When potassium incorporated on the barium sublattice in PdBa₂O₂F₂ [I4/mmm] (sublattice concentration 1/10) is calculated with PBEsol+DMFT, the maximum long-time d-shell magnetic moment in the paramagnetic phase is 0.163 μ_B and the largest instantaneous d-shell magnetic moment is 0.914 μ_B.
When a thin (101)-oriented layer of CoFe₄Si (about 11 Å thick, orientation given in the ordered crystal's axes, with manganese in place of the outermost iron) is calculated with HSE06, the total magnetic moment per atom is 2.3 μB per atom.
When the (1 0 0) face of PoGa₂Se₄ [I4/m] (slab thickness = 3.8 Å) is calculated with LDA, the vacuum work function is 6.1 eV.
We ran rev-vdW-DF2 on the (0 0 1) face of Ta₂Hf₂C₃ [C2/m] (slab thickness = 10.6 Å) and found that its vacuum work function is 4.2 eV.
When the (1 1 0) face of chalcopyrite copper gallium diselenide [I-42d] (slab thickness = 7.9 Å) is calculated with SevenNet-0+D3(BJ) (machine-learned potential), the specific surface energy is 0.6 J m-2.
We ran PBEsol on GaLa₂Si₅ [Amm2] and found that its volume per atom is 19 Å³ per atom.
When Mn₄Be₃Si₃O₁₂Se [P-43n] is calculated with PET-OMat-S (machine-learned potential) (remark: not the ground state), the bulk modulus B_0 is 111 GPa.
We ran PBEsol on Mg2ZnCdSSe3 [Cm] and found that its direction-averaged hole mass m_h (harmonic mean) is 0.383 m0.
We ran PBEsol on arsenic incorporated on the silicon sublattice in GaIr₂Sr₂Si [P4mm] (sublattice concentration 1/4) and found that its average DOS within approximately ±0.4 eV of the Fermi level is 0.504 states/eV per atom.
When Pd₂Ir₃CoY₈ [Pm] is calculated with r²SCAN, the E_form is -0.7 eV/atom.
When PtSbSe [Pmn2₁] is calculated with PET-MAD-S 1.6 (machine-learned potential), the volume per atom is 23 Å³ per atom.
When a neutral S-on-C antisite in Ti4GaC2S [P-6m2] (32-atom cell) is calculated with r²SCAN, the average outward displacement of the defect's nearest neighbors is 0.149 angstrom and the largest host-atom relaxation distance is 0.165 angstrom.
When a thin (10-11)-oriented layer of TaTi₂ (ca. 9 Å thick, outermost titanium exchanged for scandium) is calculated with SOGGA, the average DOS within approximately ±0.2 eV of the Fermi level is 1.458 states/eV per atom.
When scandium incorporated on the calcium sublattice in CaCsP [P4/nmm] (sublattice concentration 1/8) is calculated with vdW-DF3-opt2, the computed maximum bandgap in the neighbourhood of the Fermi energy is 1.413 eV and the computed highest occupied to lowest unoccupied eigenvalue gap is 0.000 eV.
We ran mBEEF on a neutral indium vacancy defect in ordered Sr₀.₅Ca₀.₅Pd₂In [P-6m2] (32-atom supercell, referenced to the pure elements) (remark: doubtful: it includes the strain energy of another functional's geometry) and found that its E_form is 2.4 eV.
When a neutral N interstitial in C15 LuRh2 [Fd-3m] (24-atom cell) is calculated with r²SCAN, the average DOS within approximately ±0.4 eV of the Fermi level is 0.688 states/eV per atom.
We ran PBEsol on PdLaSi [I4₁md] (remark: without LO-TO splitting) and found that its ω_max(Γ) is 324 cm-1.
When a sheet of In2ZrI6 [R-3] (4 layers) is calculated with HSE06, the EA is 4.0 eV.
When GaAgMg₂Se₃S [Cm] is calculated with HSE06, the 50th-percentile optical transition energy is 7.017 eV and the energy of mixing ΔE_mix (reference states: Mg₂AgGaS₄ and Mg₂AgGaSe₄, both in space group I-42m) is 3.433 meV atom⁻¹.
When a thin (110)-oriented layer of Ti₃Te₄ (ca. 7 Å thick, outermost tellurium exchanged for selenium) is calculated with HSE06, the max. atomic spin moment m_s is 1.135 μ_B.
When vanadium incorporated on the titanium sublattice in Ga₄Nb₂Ti [I4/mmm] (sublattice concentration 1/4) is calculated with HSE06 (remark: doubtful: the cell isn't fully relaxed), the average DOS within approximately ±0.4 eV of the Fermi level is 0.258 states/eV per atom, the spin polarization near the Fermi level is 4.85 %, the net spin magnetic moment per cell is 1.238 μ_B and the max. atomic spin moment m_s is 2.545 μ_B.
We ran rVV10 on a neutral selenium-on-gallium antisite defect in ordered In₀.₇₅Ga₀.₂₅Te₀.₂₅Se₀.₇₅ [Pmn2₁] (32 atoms/cell) and found that its net spin magnetic moment per cell is 1 μ_B and its max. atomic spin moment m_s is 0.357 μ_B.
We ran LDA on the (0 1 0) face of Ga₄N₃As [Cm] (slab thickness = 5.0 Å) and found that its IP is 5.6 eV.
We ran PBEsol on a neutral vanadium vacancy defect in Ir₃VCa₂ [P6₃/mmc] (36 atoms/cell) and found that its average DOS within approximately ±0.4 eV of the Fermi level is 0.740 states/eV per atom.